First-principles data

Formula & Symmetry & System & Method & Result \\
\hline
Zr$_8$C$_4$O & #115 & S at an interstitial site & r²SCAN & binding energy of one added S atom 3.21 eV; volume that one added S atom takes up 10.3 Å³; change of the cell's net moment with one S atom added 0.00 μB \\
Cd4Al6O12Te & I-43m & - & r²SCAN & shear modulus 34 GPa; Young's modulus 92 GPa \\
Cs$_2$CoO$_3$ & #64 & - & r²SCAN & bulk modulus 31 GPa \\
HfCuGeAs & #129 & - & r²SCAN & density 9.92 g/cm³; energy above competing phases 15 meV/atom; cohesive energy 4.83 eV/atom; states at Fermi level 0.13 per eV per atom \\
CF$_4$ (carbon tetrafluoride) & #15 & start: r²SCAN & GW (G0W0 from r²SCAN) & calculated band gap 15.67 eV \\
Y$_4$As$_3$ & #220 & - & r²SCAN & largest atomic moment 0.22 μB; magnetisation 0.15 T; size of the spin polarisation at Fermi level 27 %; lead of parallel spins over the best other order 5 meV per magnetic atom \\
Ga$_{11}$WSe$_{30}$ & #1 & - & r²SCAN+rVV10 & volume 25.6 Å³/atom \\
CuGe$_{12}$Si$_{17}$P$_2$ & #1 & treated as non-magnetic & r²SCAN & volume 20.7 Å³/atom \\